DFT results

compound & symmetry & system & expt. & method & remark & result \\
\hline
CuPaCl6 & No. 1 & no spin & - & DFT (r2SCAN) & - & atomic volume 29 Å3/atom \\
ZnBe(CN2)2 & No. 21 & - & - & DFT (r2SCAN) & - & static dielectric constant ε0 7 \\
A15 Nb3Pb & No. 223 & - & superconducting temperature = 8 K (A15) & anisotropic Eliashberg theory in PBEsol & - & Tc (aniso. Eliashberg) 26.8 K \\
Li3BiSe2Br2 & No. 156 & - & - & DFT (r2SCAN) & - & electronic contribution to the dielectric constant 5.58 \\
La2AcIn & No. 63 & - & - & r2SCAN+rVV10 & - & E_f -0.4 eV/atom \\
chalcopyrite-type ZnGeP2 & - & - & hole mass = 0.5 m_e (chalcopyrite) & r2SCAN+rVV10 & - & largest principal effective mass of holes 0.40 m₀; vertical energy spacing from the valence band edge to the next band below 0.08 eV; smallest vertical gap to the next band up among states near the conduction band edge 0.00 eV; minimum splitting between the top two valence bands near the VBM 0.00 eV; limited electron density-of-states effective mass 1.08 m₀ \\
Ca3Y(BO3)3 & Cm & - & - & DFT (PBEsol) & - & atomic volume 12 Å3/atom \\
NaTa(BO3)2 & No. 163 & - & - & HSE06, on the structure from r2SCAN & - & ε∞ (HSE06) 3.11 \\
ThMn2Si2 & I4/mmm & - & - & DFT (r2SCAN) & - & E_f -0.6 eV/atom \\
Rh2BeGe & Fm-3m & - & - & DFT (r2SCAN) & - & signed distance to the hull of all other phases (positive above) 52 meV atom⁻¹; N(EF) 0.28 per eV per atom \\
LiTiSi & No. 129 & - & - & DFT (r2SCAN) & - & atomic volume 15 Å3/atom \\
SmZn2Ge2 & No. 139 & - & - & DFT (r2SCAN) & 4f moments left out & magnetization M 0.0 μ_B/atom \\
PbThI6 & No. 149 & - & - & HSE06 with spin-orbit coupling & - & fraction of the CBM spin texture along a single axis (HSE06) 69 %; CB-edge spin splitting Δc from HSE06 13 meV; HSE06 band gap including spin-orbit coupling 3.10 eV; HSE06 VB-edge uniaxial spin fraction 50 %; valence-band-edge spin splitting calculated with HSE06 124 meV; Rashba parameter at the conduction band minimum (HSE06) 0.27 eV Å \\
Na6SnSb & No. 187 & - & - & DFT (PBEsol) & - & magnetization M 0.0 μ_B/atom \\
Ca(SCN)2 & No. 115 & - & - & DD-r2SCANH & - & bandgap difference (lowest direct − fundamental, DD-r2SCANH) 0.13 eV \\
RhAsS & No. 31 & temperature: 300 & - & DFT (r2SCAN) & - & relative weight of four-phonon processes in the scattering of heat-conducting phonons at 300 K (r2SCAN Boltzmann transport) 3 %; Λ at κ_cum/κL = 0.5 (r2SCAN phonon BTE, 300 K) 118.6 nm \\
HfGeTe & No. 129 & - & - & r2SCAN+D4 & - & E_f -0.8 eV/atom \\
Ta9O21(PO4) & No. 82 & - & - & DFT (r2SCAN) & without LO-TO splitting & highest Γ-point phonon frequency 1094 1/cm \\
Ba4SnW2O12 & R-3m & - & - & DFT (PBEsol) & - & magnetization M 0.0 μ_B/atom \\
LaTaON2 & No. 6 & - & - & DFT (r2SCAN) & - & mass density 8.95 g/cc; cohesive energy (E_coh) 7.06 eV/atom \\
CaPtSi & No. 62 & - & - & r2SCAN, for the best-conducting or the mean polarisation & above a zero of ε1 at 2.64 eV that is too damped to count & lowest plasmon energy (best-conducting or mean polarization) 15.55 eV \\
Cs2RbAlF6 & Fm-3m & - & - & DFT (r2SCAN) & - & mass density 4.44 g/cc; signed distance to the hull of all other phases (positive above) -20 meV atom⁻¹; cohesive energy (E_coh) 4.54 eV/atom \\
K3VO4 & No. 198 & - & - & DFT (r2SCAN) & - & magnetization M 0.0 μ_B/atom \\
Ba2La2Sb3 & No. 199 & - & - & a learned potential, Reuss's bound at 300 K, on a structure that the potential relaxed and DFT didn't & - & MLIP-predicted bulk modulus (Reuss average) at 300 K 46.1 GPa \\
CaCu4In & No. 216 & - & - & DFT (r2SCAN) & - & r2SCAN electron-phonon resistivity at 300 K in the lowest-resistivity direction 14.54 μΩ cm \\
cubic LaOF & No. 216 & - & - & r2SCAN, static, by perturbation theory & - & static Kurtz–Perry effective NLO coefficient dKP 5.93 pm/V; maximum static SHG coefficient for parallel polarizations 8.10 pm/V \\
V2O5 & No. 59 & - & band gap = 2.17 eV & PBE0 & - & calculated bandgap 4.5 eV \\
Ba2NH & No. 164 & - & - & r2SCANh & - & magnetization M 0.0 μ_B/atom \\
CdGeO3 ilmenite & No. 148 & - & - & r2SCAN with independent particles and HSE06's gap & - & electronic contribution to the relative permittivity at the independent-particle level 3.87; V-number 30.9; polarization-dependent absorption edge shift 0.19 eV; abs. coeff. (589 nm) 0.00 per μm \\
Li5AuN2 & P-3m1 & - & - & DFT (PBEsol) & - & mass density 4.81 g/cc; N(EF) 0.02 per eV per atom \\
Sm2Hf2O7 pyrochlore & - & - & - & hybrid DFT (HSE06) & 4f levels left out & calculated bandgap 5.2 eV \\
Li3Pd3InGa2Ge3 & No. 55 & - & - & DFT (r2SCAN) & - & atomic volume 16 Å3/atom \\